{"formula": "InMg5Y6", "sg": "Cmmm", "xc": "r2SCAN meta-GGA", "electron phonon coupling lambda": 0.36, "three lowest branches share of lambda [%]": 16, "superconducting temperature [K]": 0.00, "superconducting temperature anisotropic [K]": 0.14, "Sommerfeld coefficient with phonon enhancement [mJ/(K² mol of formula units)]": 40, "states of both spins at Fermi level [per eV per atom]": 1.04}
{"formula": "IrLaSi", "sg": "P213", "xc": "PBEsol with spin–orbit coupling", "electron phonon coupling lambda": 0.38, "three lowest branches share of lambda [%]": 23, "superconducting temperature [K]": 0.13, "superconducting temperature anisotropic [K]": 0.12, "superconducting temperature by McMillan's formula [K]": 0.15, "superconducting temperature by Allen and Dynes formula [K]": 0.15, "lab value": "superconducting temperature = 2.3 K (IrLaSi (ZrOS) type)"}
{"formula": "CoSbTe", "sg": "Pmn21", "xc": "PBEsol with spin–orbit coupling", "electron phonon coupling lambda": 0.10, "three lowest branches share of lambda [%]": 21, "superconducting temperature [K]": 0.00, "superconducting temperature anisotropic [K]": 0.00, "Sommerfeld coefficient with phonon enhancement [mJ/(K² mol of formula units)]": 2.6, "states of both spins at Fermi level [per eV per atom]": 0.33}
{"formula": "RuNb3", "sg": "Pm-3n", "xc": "r2SCAN meta-GGA", "electron phonon coupling lambda": 0.53, "three lowest branches share of lambda [%]": 15, "superconducting temperature [K]": 2.0, "superconducting temperature anisotropic [K]": 2.1, "superconducting temperature by McMillan's formula [K]": 2.2, "superconducting temperature by Allen and Dynes formula [K]": 2.2}
{"formula": "CaIr2Ge2", "sg": "I4/mmm", "xc": "r2SCAN meta-GGA", "electron phonon coupling lambda": 0.24, "three lowest branches share of lambda [%]": 38, "superconducting temperature [K]": 0.00, "superconducting temperature anisotropic [K]": 0.00, "Sommerfeld coefficient with phonon enhancement [mJ/(K² mol of formula units)]": 3.7, "states of both spins at Fermi level [per eV per atom]": 0.25}
{"formula": "Au4Lu", "sg": "I4/m", "xc": "PBEsol with spin–orbit coupling", "electron phonon coupling lambda": 0.22, "three lowest branches share of lambda [%]": 35, "superconducting temperature [K]": 0.00, "superconducting temperature anisotropic [K]": 0.00, "Sommerfeld coefficient with phonon enhancement [mJ/(K² mol of formula units)]": 3.9, "states of both spins at Fermi level [per eV per atom]": 0.27}
{"formula": "NbHf2C3", "sg": "P-3m1", "xc": "PBEsol with spin–orbit coupling", "electron phonon coupling lambda": 0.47, "three lowest branches share of lambda [%]": 18, "superconducting temperature [K]": 1.6, "superconducting temperature anisotropic [K]": 1.7, "superconducting temperature by McMillan's formula [K]": 2.0, "superconducting temperature by Allen and Dynes formula [K]": 2.1}
{"formula": "In2BiTe", "sg": "R-3m", "xc": "r2SCAN meta-GGA", "electron phonon coupling lambda": 0.67, "three lowest branches share of lambda [%]": 37, "superconducting temperature [K]": 1.8, "superconducting temperature anisotropic [K]": 1.8, "superconducting temperature by McMillan's formula [K]": 2.0, "superconducting temperature by Allen and Dynes formula [K]": 2.0}